Simulation summary

gaseous BCl3(NHMe2), name: trichloro(dimethylamine)boron by G0W0@ωB97X-D3(BJ)//ωB97X-D3(BJ) -> EB of occupied level 13 (numbered from the HOMO, degenerate levels grouped) 19.2 eV
gaseous IrI(CO)3, name: tricarbonyliodoiridium by G0W0@ωB97X-D3(BJ)//ωB97X-D3(BJ) (remark: not checked against measurements) -> EB of occupied level 13 (numbered from the HOMO, degenerate levels grouped) 19.6 eV, EB of occupied level 14 (numbered from the HOMO, degenerate levels grouped) 19.9 eV, EB of occupied level 15 (numbered from the HOMO, degenerate levels grouped) 20.2 eV, EB of occupied level 16 (numbered from the HOMO, degenerate levels grouped) 20.8 eV, EB of occupied level 17 (numbered from the HOMO, degenerate levels grouped) 35.4 eV, EB of occupied level 18 (numbered from the HOMO, degenerate levels grouped) 36.1 eV
gaseous MoCl4(PMe3)2, name: tetrachlorobis(trimethylphosphine)molybdenum by G0W0@ωB97X-D3(BJ)//ωB97X-D3(BJ) (remark: not checked against measurements) -> EB of occupied level 13 (numbered from the HOMO, degenerate levels grouped) 12.4 eV, EB of occupied level 14 (numbered from the HOMO, degenerate levels grouped) 12.6 eV, EB of occupied level 15 (numbered from the HOMO, degenerate levels grouped) 12.9 eV, EB of occupied level 16 (numbered from the HOMO, degenerate levels grouped) 12.9 eV, EB of occupied level 17 (numbered from the HOMO, degenerate levels grouped) 14.0 eV, EB of occupied level 18 (numbered from the HOMO, degenerate levels grouped) 14.6 eV